First-principles data

- Ag2Cu7Al3 (space group Imm2), (010) surface, 16.6 Å film: r²SCAN γ$_{surf}$ 1.81 J m⁻²
- MgN$_{4}$Zr$_{3}$(100) surface (space group I4/mmm, tetragonal), 11.3 Å film: GGA-PBEsol γ$_{surf}$ 1.54 J m⁻²
- FFrO$_{2}$Se(010) surface (space group P2$_{1}$/m, monoclinic), 9.9 Å film: r²SCAN+D3(BJ)-ATM γ$_{surf}$ 0.26 J m⁻²
- Cd5SSe2Te2 (space group Cm), (010) surface, 6.6 Å film: PET-MAD-S 1.6 (machine-learned potential) γ$_{surf}$ 0.36 J m⁻²
- Cl$_{6}$FeFr$_{2}$Na(110) surface (space group Fm$\bar{3}$m, cubic), 7.3 Å film: r²SCAN γ$_{surf}$ 0.23 J m⁻²
- Ag$_{4}$LaMg$_{5}$(101) surface (space group P4/mmm, tetragonal), 9.7 Å film: HISS (remark: doubtful: it includes the strain energy of another functional's geometry) γ$_{surf}$ 0.93 J m⁻²
- YFeF6 (space group C2/m), (100) surface, 13.1 Å film: GGA-PBEsol γ$_{surf}$ 0.87 J m⁻²
- HfMgN$_{2}$(10$\bar{1}$0) surface (space group R$\bar{3}$m, rhombohedral), 3.7 Å film: GAM (remark: doubtful: it includes the strain energy of another functional's geometry) γ$_{surf}$ 1.70 J m⁻²
- InAlNSb (space group P3m1), (11-20) surface, 5.8 Å film: GGA-PBEsol γ$_{surf}$ 0.43 J m⁻²
- FeCoAl2 (space group Fm-3m), (110) surface, 4.0 Å film: HSE (remark: doubtful: it includes the strain energy of another functional's geometry) γ$_{surf}$ 1.34 J m⁻²
- Ir4Al (space group I4/m), (100) surface, 9.0 Å film: r²SCAN γ$_{surf}$ 3.21 J m⁻²
- SiTi$_{5}$(100) surface (space group Cmmm, orthorhombic), 3.9 Å film: PET-OMAD-S (machine-learned potential) γ$_{surf}$ 1.60 J m⁻²
- AsC$_{2}$GeZr$_{4}$(11$\bar{2}$0) surface (space group P$\bar{6}$m2, hexagonal), 8.4 Å film: BEEF-vdW (remark: doubtful: it includes the strain energy of another functional's geometry) γ$_{surf}$ 1.93 J m⁻²
- GeRu$_{5}$Ti$_{4}$(101) surface (space group P4/mmm, tetragonal), 11.9 Å film: SevenNet-l3i5 (machine-learned potential) γ$_{surf}$ 2.12 J m⁻²
- LiLuSTe (space group P3m1), (11-20) surface, 8.2 Å film: PET-OMAD-S+D3(BJ) (machine-learned potential) γ$_{surf}$ 0.76 J m⁻²
- Au$_{2}$Ge$_{2}$MgSr(11$\bar{2}$0) surface (space group P$\bar{3}$m1, trigonal), 4.4 Å film: HSE (remark: doubtful: it includes the strain energy of another functional's geometry) γ$_{surf}$ 0.81 J m⁻²
- Au$_{5}$Cs$_{4}$K(110) surface (space group P4/mmm, tetragonal), 8.8 Å film: HSE (remark: doubtful: it includes the strain energy of another functional's geometry) γ$_{surf}$ 0.14 J m⁻²
- MoNb$_{5}$Ti$_{2}$(100) surface (space group I4/mmm, tetragonal), 11.4 Å film: rev-vdW-DF2 (remark: doubtful: it includes the strain energy of another functional's geometry) γ$_{surf}$ 2.32 J m⁻²
- PPtY(11$\bar{2}$0) surface (space group P$\bar{6}$m2, hexagonal), 6.1 Å film: r²SCAN γ$_{surf}$ 1.50 J m⁻²
- Fe$_{3}$Mn(100) surface (space group I4/mmm, tetragonal), 3.4 Å film: MEAM (force field) γ$_{surf}$ 2.05 J m⁻²
- Ta5Mo (space group Cmmm), (010) surface, 20.8 Å film: DFT-LDA (remark: doubtful: it includes the strain energy of another functional's geometry) γ$_{surf}$ 2.76 J m⁻²
- FeGaMn(110) surface (space group I4mm, tetragonal), 3.7 Å film: r²SCAN (remark: doubtful) γ$_{surf}$ 1.46 J m⁻²
- CuPt$_{2}$Y(100) surface (space group I4/mmm, tetragonal), 8.2 Å film: HSE (remark: doubtful: it includes the strain energy of another functional's geometry) γ$_{surf}$ 1.55 J m⁻²
- HfN$_{5}$Sc$_{4}$(010) surface (space group Immm, orthorhombic), 8.9 Å film: r²SCAN γ$_{surf}$ 1.47 J m⁻²
- Pb2CdSeTe2 (space group P3m1), (11-20) surface, 10.9 Å film: MS1 (remark: doubtful: it includes the strain energy of another functional's geometry) γ$_{surf}$ 0.24 J m⁻²
- AgHfZn(001) surface (space group P4/nmm, tetragonal), 10.7 Å film: SevenNet-0 (machine-learned potential) γ$_{surf}$ 2.39 J m⁻²
- La2TaN3O (space group Immm), (100) surface, 4.0 Å film: HISS (remark: doubtful: it includes the strain energy of another functional's geometry) γ$_{surf}$ 1.10 J m⁻²
- InAu2SnBi (space group C2/m), (010) surface, 8.9 Å film: SOGGA (remark: doubtful: it includes the strain energy of another functional's geometry) γ$_{surf}$ 0.64 J m⁻²
- Zr3RuO (space group Cmcm), (110) surface, 12.6 Å film: HSE12 (remark: doubtful: it includes the strain energy of another functional's geometry) γ$_{surf}$ 2.07 J m⁻²
- InGa4P5 (space group I-4m2), (100) surface, 5.9 Å film: GGA-PBEsol γ$_{surf}$ 0.88 J m⁻²
- Rh$_{3}$ScY$_{2}$(010) surface (space group Cmmm, orthorhombic), 14.1 Å film: vdW-DF3-opt1 (remark: doubtful: it includes the strain energy of another functional's geometry) γ$_{surf}$ 1.40 J m⁻²
- CsS$_{2}$Yb(11$\bar{2}$0) surface (space group R$\bar{3}$m, rhombohedral), 5.9 Å film: PET-OMat-S (machine-learned potential) γ$_{surf}$ 0.53 J m⁻²